DFT results

| crystal | space group | system | method | remark | ΔH$_{f}$ [eV/atom] |
|---|---|---|---|---|---|
| Zn3SeTe2 | P-3m1 | - | PBEsol | doubtful: it includes the strain energy of another functional's geometry | -0.22 |
| GeSi$_{3}$O$_{8}$ | C2 | - | PBE | doubtful: it includes the strain energy of another functional's geometry | -2.39 |
| HfPtSi$_{4}$ | Amm2 | - | PBEsol | - | -0.30 |
| Ga$_{2}$TaNbN$_{4}$ | P3m1 | P3m1 order with 10% unlike pairs | MACE-MPA-0 (machine-learned potential) | - | -0.50 |
| MgHgBr$_{4}$ | - | two-dimensional crystal | r²SCAN | - | -1.22 |
| Ti2TaNbSi8 | Cm | - | optB88-vdW | doubtful: it includes the strain energy of another functional's geometry | -0.31 |
| CoAg$_{3}$ | Pmm2 | - | PBEsol | - | 0.33 |
| AgGaSeS | I2$_{1}$2$_{1}$2$_{1}$ | - | PET-OMat-S+D3(BJ) (machine-learned potential) | - | -0.48 |